## SiC [F-43m], interstitial Cu at the antiphase boundary on (110), after sliding sideways from the ideal structure, charge +1
HSE06 on r2SCAN geometries results
remark: not checked against measurements; the reference site may not be converged
E_seg at the most favorable fault site, negative for attraction to the fault: 0.159 eV
minimum segregation energy among sites near the fault, negative if attractive: -0.029 eV

## cubic rhodium aluminide [Pm-3m, no. 221], vacant Rh site
PBEsol + dilute-defect thermodynamics results
remark: the same calculation in r2SCAN missed its lab check on diffusion in compounds
apparent defect formation energy at 300 °C, stoichiometric composition: 0.93 eV
effective formation energy at 300 °C with 0.2 at.% excess Al: 0.00 eV
effective formation energy at 300 °C with 0.2 at.% excess Rh: 1.89 eV

## wurtzite ZnO [P63mc], Na on Zn's site, charge -1, no free-carrier scattering, averaged over directions
HSE06 (partly with r2SCAN force constants) + T-matrix and Boltzmann transport results
remark: the same calculation in r2SCAN missed its lab check on dopants that give free carriers; the defect's scattering is probably a little low
defect density threshold for 10% suppression of κ_ph at T = 300 K: 5.3e+19 cm^-3
defect density threshold for 50% suppression of κ_ph at T = 300 K: 6.6e+20 cm^-3

## the gas-phase ion-pair formation e⁻ + SiCl3(NSi2H6) → SiCl3⁻ + NSi2H6⁺ (rearranged) + e⁻
ωB97M-V//ωB97X-D3(BJ) results
remark: not checked against measurements
thermodynamic threshold (T = 0 K): 7.72 eV

## In(EtCp) adsorbed on α-cristobalite SiO2(101) with 4.9 single silanols per nm², non-dissociative adsorption, θ = 0.61 nm⁻²
r2SCAN+rVV10 results
surface distortion energy: 0.14 eV
deformation energy of the adsorbate: 0.01 eV
interaction energy of the deformed adsorbate and surface: -0.91 eV
adsorption energy contribution from nonlocal vdW correlation: -0.36 eV

## wurtzite AlN with 12.5% Zn and 4.17% Mo on the cation sublattice, 0 GPa, Al40Zn6Mo2N48 quasirandom supercell, single configuration
r2SCAN+rVV10 results
remark: the gap is narrow, which makes responses unsure
effective polar-mode frequency perpendicular to the c-axis: 614 cm⁻¹
effective polar phonon frequency along c: 545 cm⁻¹

## wurtzite AlN (0001) slab model (space group P63mc, 2 cation layers, no substrate), bare, faces named by its polarization as cut
HSE06 on r2SCAN+rVV10 geometries results
remark: not checked against measurements; the film left that phase as it relaxed, and what it became depends on the search; the k-mesh can miss a band edge
ionization energy at the positive polar face: 6.48 eV
IE of the P⁻ face: 6.48 eV
electron affinity (EA) on the face with positive polarisation charge: 1.38 eV
depth of the conduction band minimum below the vacuum level of the negative polar face: 1.38 eV
calculated band gap E_g (counting any surface states): 5.10 eV

## full-Heusler ScNi2Sn
r2SCAN + Boltzmann transport with electron-phonon scattering results
remark: this method missed its lab check on Hall coefficients for a constant mean free path
ordinary low-field Hall coefficient R_H at 295 K (negative for electrons): 5.93 ×10⁻¹⁰ m³/C
295 K carrier Hall mobility (phonon scattering only): 14 cm2/V·s

## the 180° domain wall on (110) in polar orthorhombic (Pca21) ZrO2, a twin that exchanges a and b, by the operation (b,-a,-c)
r2SCAN+rVV10 results
remark: not checked against measurements
ΔP across the wall (O staying in its cation tetrahedron): 107.4 μC/cm2
normal expansion at the domain wall, δ_⊥: 7 pm

## amorphous HfO2 with 6.7 F per nm², ligand transfer F* + HCOOH → HCOO* + HF, which hands HCOO to a top Hf atom (originally bonded to 5 F and 1 O), 1.19 nm² cell
RPBE//r2SCAN+rVV10 results
remark: r2SCAN+rVV10 missed its lab check on barriers; a lower path may exist; one patch of a glass that a learned potential made; the barrier may be largely the molecule's release from another site; the surface is metastable, as it has a lower form
activation barrier relative to the adsorbed state: 1.18 eV
ΔE_TS (relative to the separated reactants): 0.43 eV
activation energy of the reverse reaction, measured from the adsorbed products: 0.33 eV
overall barrier including desorption (largest rise from any state to a later one): 1.18 eV

## amorphous InGaZnO4 of low density (5.53 g/cm³), Zn atom (bonded to 4 O; 2.89 Å from the defect) at interstitial H (charge -1; as a hydroxyl; nearest metals Ga at 2.2 Å, Zn at 2.4 Å, In at 2.7 Å, Ga at 2.8 Å and Zn at 2.9 Å)
DFT-r2SCAN results
remark: such values missed their lab check; a learned potential made the glass; metals trap two of the electrons, and in HSE06 such forms are almost never as stable as charge +1; includes a lasting rearrangement of the glass
QCC C_Q for Zn-67: 35.6 MHz
asymmetry parameter η of the electric field gradient tensor: 0.60

## the gas-phase dissociative ionization e⁻ + BH2(NH2) → BH(NH2)⁺ + H + 2 e⁻
r2SCAN-D4//ωB97X-D3(BJ) results
remark: not checked against measurements
thermodynamic threshold (T = 0 K): 11.40 eV

## GeH4/β-Ga2O3(010) (clean surface), coverage 0.73 per nm², reacted: split into GeH3 (on O) and H (on Ga), 1 Ge-H bond opened
ωB97M-V//r2SCAN+rVV10 results
remark: not checked against measurements; the surface is metastable, as it has a lower form; other products may be lower
energy change on reactive adsorption of the gas-phase molecule (negative if exothermic): -1.83 eV

## the aqueous oxidation of the Si-Si bond of Si(AsH2)(SiH3)(OH)-SiH3 (a cluster model of silicon with arsenic) by H2O2, 3 further explicit waters, etchant at 1 mol/L, multistep oxidation
ωB97M-V/C-PCM//B3LYP-D4 results
remark: this method missed its lab check; in ωB97M-V/SMD it lies below a neighboring minimum, so is no barrier from that side
activation free energy ΔG‡ from the isolated reactants to TS1 at 25 °C (H transfer with formation of the Si-O bond): 66.3 kJ mol⁻¹

## Si(100)-(2×1), with one Cl on each dimer atom, Hf atom (bonded to 4 F, and to 2 Cl of the surface) of intact adsorbed HfF4, coverage 0.85 per nm²
HSE06 ΔSCF on r2SCAN+rVV10 geometries results
remark: not checked against measurements; at best metastable, as a reacted form is lower; less sure, as electrons probably drifted into a level that the hole pulls down; less sure for a transition metal in a compound
Hf 4f7/2 XPS peak shift in binding energy, referenced to Hf with 4 bonded F neighbours in HfF4 vapour: -2.26 eV

## thermal atomic layer deposition of Ru on Ru(0001) from Ru(tmm)(CO)3 and H2, with the metal precursor dosed first, doses: 10 Pa for 2 s then 100 Pa for 10 s, with 5 s purges, tmm: trimethylenemethane
a mean-field microkinetic model on rev-vdW-DF2 (worse than guessing on published processes) results
remark: this model missed its lab check; the model has no sink for the precursor's carbon, so any that stays limits growth; self-limited growth, with solid C favoured; the precursor alone deposits more if its residues can form a compound
net Ru loading per cycle at T = 400 °C: 3.4 atoms/nm²